## CrNaSi2O6 (space group No. 15), transition: either
HSE06 fit to orders, Monte Carlo results
ordering temperature by the fit to orders in HSE06: 2.0 K